1. NbTi5O12 (C2/m), neutral O vacancy (site 4 of 5), 36-atom cell, from the pure elements: r2SCAN+D3(BJ) (remark: doubtful: it includes the strain energy of another functional's geometry) formation energy E_f 5.7 eV